First-principles data

When Ti3TaFe in C2/m is calculated with r2SCAN, the bulk modulus is 135 GPa.
We ran r²SCAN+U on MgMo2O5 in Cmcm and found that its bulk modulus is 167 GPa.
We ran r2SCAN on Ir1 Rh1 Sr2 Zn6 in R3̄m and found that its bulk modulus is 69 GPa.
When LiLaTh2N4 in Cmcm is calculated with r2SCAN, the bulk modulus is 125 GPa.